Computed values

crystal & case & theory & remark & thermochemical threshold at 0 K [eV] \\
\hline
gas-phase ion-pair formation e⁻ + Ga(CH2SiMe3)Cl2 → Ga(CH2SiMe3)Cl⁺ + Cl⁻ + e⁻ & - & B2GP-PLYP-D3(BJ)//ωB97X-D3(BJ) & not checked against measurements & 7.39 \\
gas-phase dissociative ionization e⁻ + SiEt(OMe) → SiEt⁺ + OCH3 + 2 e⁻ & - & r²SCAN-D4//ωB97X-D3(BJ) & not checked against measurements & 11.30 \\
gas-phase dissociative electron attachment e⁻ + Mo(O)MeCl → MoOCl + CH3⁻ & - & ωB97M-V//ωB97X-D3(BJ) & not checked against measurements & 2.76 \\
gas-phase ion-pair formation e⁻ + GeH3(SiMe3) → GeH3⁻ + SiMe3⁺ + e⁻ & - & ωB97M-V//ωB97X-D3(BJ) & not checked against measurements & 7.69 \\
dissociative electron attachment to gas-phase PCl2(NCO) producing PCl2⁻ and NCO & - & ωB97M-V//ωB97X-D3(BJ) & not checked against measurements & 1.97 \\
gas-phase negative ion formation via e⁻ + SiH3Br → SiH2Br + H⁻ & - & r²SCAN-D4//ωB97X-D3(BJ) & not checked against measurements & 2.98 \\
gas-phase dissociative electron attachment e⁻ + GaCl2(NHtBu) → GaCl2⁻ + NHtBu & - & PBE0-D3(BJ)//ωB97X-D3(BJ) & not checked against measurements & 0.34 \\
gas-phase ion-pair formation e⁻ + TaO(OMe)3 → TaO(OMe)2⁺ + OCH3⁻ + e⁻ & - & B2GP-PLYP-D3(BJ)//ωB97X-D3(BJ) & not checked against measurements & 10.68 \\
gas-phase EI fragmentation pathway PF3 + e⁻ → PF2 + F⁺ + 2e⁻ & - & ωB97M-V//ωB97X-D3(BJ) & not checked against measurements & 23.08 \\
the gas-phase dissociative ionization e⁻ + AlCl2(OMe) → AlCl2⁺ + OCH3 + 2 e⁻ & - & CCSD(T)//ωB97X-D3(BJ) & not checked against measurements & 12.75 \\
gas-phase dissociative electron attachment e⁻ + SnCl3(SMe) → SnCl3 + SMe⁻ & - & PBE0-D3(BJ)//ωB97X-D3(BJ) & not checked against measurements & 0.97 \\
gas-phase EI fragmentation pathway SnF2I + e⁻ → SnFI + F⁺ + 2e⁻ & - & B2GP-PLYP-D3(BJ)//ωB97X-D3(BJ) & not checked against measurements & 20.24 \\
O atom elimination from GaO2 upon gas-phase electron capture to leave the GaO⁻ anion & - & B2GP-PLYP-D3(BJ)//ωB97X-D3(BJ) & not checked against measurements & 0.43 \\
the gas-phase dissociative electron attachment e⁻ + ZnCpEt → ZnCp⁻ + C2H5 & - & ωB97M-V//ωB97X-D3(BJ) & not checked against measurements & 1.01 \\
gas-phase dissociative ionization e⁻ + Sn(tBu)(NMe2) → Sn(tBu) + NMe2⁺ + 2 e⁻ & - & B2GP-PLYP-D3(BJ)//ωB97X-D3(BJ) & not checked against measurements; a ground state's spin is unsure; the ion is taken intact, though it has a lower isomer & 11.53 \\
the gas-phase dissociative electron attachment e⁻ + NbO(OMe) → NbO + OCH3⁻ & - & B2GP-PLYP-D3(BJ)//ωB97X-D3(BJ) & not checked against measurements & 2.76 \\
the gas-phase dissociative ionization e⁻ + CH3CF=CH2 → CH3CCH2⁺ + F + 2 e⁻ & parent molecule: 2-fluoropropene & r²SCAN-D4//ωB97X-D3(BJ) & - & 12.72 \\
the gas-phase dissociative ionization e⁻ + Hf(OMe)4(NCMe) → Hf(OMe)4 + MeCN⁺ + 2 e⁻ & NCMe: acetonitrile & r²SCAN-D4//ωB97X-D3(BJ) & not checked against measurements & 12.00 \\
gas-phase dissociative ionization e⁻ + n-C4H10 → nBu⁺ (rearranged) + H + 2 e⁻ & parent molecule: butane & PBE0-D3(BJ)//ωB97X-D3(BJ) & - & 11.17 \\
gas-phase ion-pair formation e⁻ + AsHMe2 → AsHMe⁺ + CH3⁻ + e⁻ & - & ωB97M-V//ωB97X-D3(BJ) & not checked against measurements & 11.07 \\
the gas-phase ion-pair formation e⁻ + CoH2Cl → CoHCl⁺ (rearranged) + H⁻ + e⁻ & - & PBE0-D3(BJ)//ωB97X-D3(BJ) & not checked against measurements; a ground state's spin is unsure; a species has a lower, rearranged form & 8.47 \\
gas-phase dissociative electron attachment e⁻ + InMe2(SMe) → InMe2 + SMe⁻ & - & CCSD(T)//ωB97X-D3(BJ) & not checked against measurements & 1.37 \\
gas-phase negative ion formation via e⁻ + RhH2Cl → RhH2 + Cl⁻ & - & PBE0-D3(BJ)//ωB97X-D3(BJ) & not checked against measurements; a species has a lower, rearranged form & -0.43 \\
gas-phase dissociative ionization e⁻ + MoCl4(NMe2) → MoCl3(NMe2) + Cl⁺ + 2 e⁻ & - & PBE0-D3(BJ)//ωB97X-D3(BJ) & not checked against measurements & 15.31 \\
gas-phase dissociative ionization e⁻ + BMeBr2 → BBr2⁺ + CH3 + 2 e⁻ & - & PBE0-D3(BJ)//ωB97X-D3(BJ) & not checked against measurements & 11.58 \\
EI fragmentation Hf(NH2)3 + e⁻ → [NH2]⁺ + Hf(NH2)2 + 2e⁻ (gas phase) & - & r²SCAN-D4//ωB97X-D3(BJ) & not checked against measurements; the spin-orbit correction may lower a closed shell slightly too much & 15.74 \\
the gas-phase dissociative electron attachment e⁻ + InMe2(iBu) → InMe(iBu) + CH3⁻ & - & PBE0-D3(BJ)//ωB97X-D3(BJ) & not checked against measurements & 2.68 \\
the gas-phase dissociative ionization e⁻ + NbO2Br → NbOBr + O⁺ + 2 e⁻ & - & PBE0-D3(BJ)//ωB97X-D3(BJ) & not checked against measurements & 20.33 \\
gas-phase reaction of Ga(NCO) with a free electron to produce Ga and the NCO⁻ anion & - & CCSD(T)//ωB97X-D3(BJ) & not checked against measurements & 1.07 \\
gas-phase dissociative electron attachment e⁻ + Si(OH)(OEt)3 → Si(OH)(OEt)2⁻ + OEt & - & PBE0-D3(BJ)//ωB97X-D3(BJ) & not checked against measurements; a structure keeps a stray imaginary mode & 3.69 \\
Cl⁻ + Ru channel in DEA to gaseous RuCl & - & r²SCAN-D4//ωB97X-D3(BJ) & not checked against measurements; includes a large, rough spin-orbit shift; an atom's spin-orbit lowering may be too small & 0.19 \\
gas-phase dissociative ionization e⁻ + AlMe2Br → AlMeBr + CH3⁺ + 2 e⁻ & - & CCSD(T)//ωB97X-D3(BJ) & not checked against measurements & 13.33 \\